First-principles data

When orthorhombic Ge1 N1 Ti3 (Cmcm) is calculated with r2SCAN, the lightness (L*) is 75, the a* (CIELAB colour) is 3, the CIELAB b* (+ yellow, − blue) is 3 and the metric chroma C*$_{ab}$ is 4.

When trigonal C2 Ga2 Mo3 Nb1 (P3m1) is calculated with r2SCAN, the shear modulus G is 101 GPa, the elastic modulus is 259 GPa, the Poisson's ratio is 0.28, the volumetric mass density is 8.34 g cm⁻³, the bulk modulus B is 196 GPa and the A$_U$ is 0.85.

When monoclinic ErO(OH) is calculated with r2SCAN, the C$_{11}$ is 213 GPa, the C$_{12}$ is 85.8 GPa, the C$_{13}$ is 95.2 GPa, the C$_{22}$ is 207 GPa, the C$_{23}$ is 64.2 GPa and the C$_{33}$ is 230 GPa.

When triclinic As2 Ba1 S4 (P1) is calculated with r2SCAN+rVV10, the principal EFG component V$_{zz}$ at the Ba site is -8.48 ×10²¹ V/m², the η of the EFG at Ba is 0.24, the Ba quadrupolar coupling constant C$_Q$ (absolute value) is 48.4 MHz and the highest nuclear quadrupole resonance frequency of barium is 24.4 MHz.